formula	space group	functional	remark	result
cubic Laves phase CuBe2	-	r²SCAN	-	elastic stiffness constant C11 325 GPa; elastic stiffness constant C12 56.0 GPa; elastic stiffness constant C44 145 GPa
C9H7FO2S	P-1	r²SCAN+rVV10	-	elastic stiffness constant C11 21.6 GPa; elastic stiffness constant C12 9.9 GPa; elastic stiffness constant C13 11.2 GPa; elastic stiffness constant C22 18.5 GPa; elastic stiffness constant C23 11.2 GPa; elastic stiffness constant C33 25.2 GPa
ordered K0.75Li0.25Si	Pnma	r²SCAN	-	elastic stiffness constant C44 4.3 GPa; elastic stiffness constant C55 9.9 GPa; elastic stiffness constant C66 6.1 GPa
Hf2ZrTaN	P4/mmm	r²SCAN	-	elastic stiffness constant C11 274 GPa; elastic stiffness constant C12 129 GPa; elastic stiffness constant C13 116 GPa; elastic stiffness constant C33 273 GPa; elastic stiffness constant C44 116 GPa; elastic stiffness constant C66 116 GPa
Ba7As4O	C2/m	r²SCAN+rVV10	-	elastic stiffness constant C11 50.2 GPa; elastic stiffness constant C12 15.9 GPa; elastic stiffness constant C13 15.4 GPa; elastic stiffness constant C22 56.8 GPa; elastic stiffness constant C23 30.4 GPa; elastic stiffness constant C33 46.4 GPa
C16H26Cu2N4O12	P-1	r²SCAN+rVV10	-	elastic stiffness constant C11 32.2 GPa; elastic stiffness constant C12 12.0 GPa; elastic stiffness constant C13 30.6 GPa; elastic stiffness constant C22 25.2 GPa; elastic stiffness constant C23 9.3 GPa; elastic stiffness constant C33 50.3 GPa
bismuth iron aluminum oxide (Bi4FeAl7O18)	P2	r²SCAN+U	-	elastic stiffness constant C11 176 GPa; elastic stiffness constant C12 60.5 GPa; elastic stiffness constant C13 84.7 GPa; elastic stiffness constant C22 248 GPa; elastic stiffness constant C23 69.3 GPa; elastic stiffness constant C33 200 GPa
intermetallic SrPt2Zn3	P6/mmm	r²SCAN	-	elastic stiffness constant C11 148 GPa; elastic stiffness constant C12 82.0 GPa; elastic stiffness constant C13 80.5 GPa; elastic stiffness constant C33 174 GPa; elastic stiffness constant C44 35.7 GPa
EuAuGe	Imm2	r²SCAN	-	elastic stiffness constant C44 41.1 GPa; elastic stiffness constant C55 52.1 GPa; elastic stiffness constant C66 36.4 GPa
thallium metaphosphate	P2_1/c	r²SCAN	-	elastic stiffness constant C44 15.4 GPa; elastic stiffness constant C55 5.9 GPa; elastic stiffness constant C66 10.5 GPa; elastic stiffness constant C15 1.1 GPa; elastic stiffness constant C25 3.5 GPa; elastic stiffness constant C35 3.3 GPa
barium copper nitride (Ba6CuN2)	C2/m	r²SCAN+rVV10	-	elastic stiffness constant C11 14.5 GPa; elastic stiffness constant C12 12.7 GPa; elastic stiffness constant C13 6.2 GPa; elastic stiffness constant C22 26.9 GPa; elastic stiffness constant C23 15.3 GPa; elastic stiffness constant C33 25.2 GPa
CdC5ONH5Cl2	C2/c	r²SCAN+rVV10	elastically unstable	elastic stiffness constant C11 30.1 GPa; elastic stiffness constant C12 15.8 GPa; elastic stiffness constant C13 14.0 GPa; elastic stiffness constant C22 35.7 GPa; elastic stiffness constant C23 23.0 GPa; elastic stiffness constant C33 44.1 GPa
holmium chromium germanide (HoCr6Ge6)	Amm2	r²SCAN	-	elastic stiffness constant C44 80.8 GPa; elastic stiffness constant C55 86.6 GPa; elastic stiffness constant C66 86.8 GPa
ordered Ta0.5Nb0.5Ga	Pmc2_1	r²SCAN	-	elastic stiffness constant C11 287 GPa; elastic stiffness constant C12 98.4 GPa; elastic stiffness constant C13 150 GPa; elastic stiffness constant C22 324 GPa; elastic stiffness constant C23 110 GPa; elastic stiffness constant C33 261 GPa
intermetallic Ti3VRu4	Pmmm	r²SCAN	-	elastic stiffness constant C11 418 GPa; elastic stiffness constant C12 132 GPa; elastic stiffness constant C13 131 GPa; elastic stiffness constant C22 385 GPa; elastic stiffness constant C23 188 GPa; elastic stiffness constant C33 389 GPa
strontium aluminum molybdenum oxide (Sr3Al2MoO9)	P-3m1	r²SCAN	-	elastic stiffness constant C11 341 GPa; elastic stiffness constant C12 104 GPa; elastic stiffness constant C13 81.5 GPa; elastic stiffness constant C33 357 GPa; elastic stiffness constant C44 95.1 GPa; elastic stiffness constant C14 31.2 GPa
cobalt manganese oxide (CoMn3O8)	R-3m	r²SCAN+U+rVV10	-	elastic stiffness constant C11 364 GPa; elastic stiffness constant C12 76.0 GPa; elastic stiffness constant C13 22.6 GPa; elastic stiffness constant C33 49.6 GPa; elastic stiffness constant C44 13.4 GPa; elastic stiffness constant C14 3.9 GPa
defect chalcopyrite cadmium gallium telluride	-	r²SCAN+rVV10	-	elastic stiffness constant C16 0.2 GPa
Ti3O5F	P-1	r²SCAN+U	-	elastic stiffness constant C44 83.3 GPa; elastic stiffness constant C55 94.6 GPa; elastic stiffness constant C66 136 GPa; elastic stiffness constant C14 3.1 GPa; elastic stiffness constant C15 -47.2 GPa; elastic stiffness constant C16 -11.8 GPa
manganese vanadium selenide (MnV2Se4)	C2/m	r²SCAN	-	elastic stiffness constant C44 48.7 GPa; elastic stiffness constant C55 39.3 GPa; elastic stiffness constant C66 26.4 GPa; elastic stiffness constant C15 -8.8 GPa; elastic stiffness constant C25 1.6 GPa; elastic stiffness constant C35 -6.2 GPa
intermetallic MoCo2Ru	P4/mmm	r²SCAN	-	elastic stiffness constant C11 325 GPa; elastic stiffness constant C12 159 GPa; elastic stiffness constant C13 161 GPa; elastic stiffness constant C33 376 GPa; elastic stiffness constant C44 190 GPa; elastic stiffness constant C66 136 GPa
La2NTeF	I-4m2	r²SCAN	-	elastic stiffness constant C11 148 GPa; elastic stiffness constant C12 34.0 GPa; elastic stiffness constant C13 37.4 GPa; elastic stiffness constant C33 102 GPa; elastic stiffness constant C44 18.3 GPa; elastic stiffness constant C66 42.4 GPa
nickel cobalt vanadium oxide (NiCoV4O12)	P1	r²SCAN+U	-	elastic stiffness constant C44 30.6 GPa; elastic stiffness constant C55 34.8 GPa; elastic stiffness constant C66 34.9 GPa; elastic stiffness constant C14 0.2 GPa; elastic stiffness constant C15 -0.8 GPa; elastic stiffness constant C16 1.0 GPa
La5P4Te	Immm	r²SCAN+rVV10	-	elastic stiffness constant C11 133 GPa; elastic stiffness constant C12 24.4 GPa; elastic stiffness constant C13 68.6 GPa; elastic stiffness constant C22 171 GPa; elastic stiffness constant C23 24.3 GPa; elastic stiffness constant C33 132 GPa